Computed values

r²SCAN run on Ga2Al4P5As [No. 156], (0001) biaxial strain, ε = -4.5% finished: volume = 19.4 Å³/atom
GGA-PBEsol run on Hf4CoNi3Ge4 [No. 121], (001) biaxial strain, ε = +2% finished: volume = 15.4 Å³/atom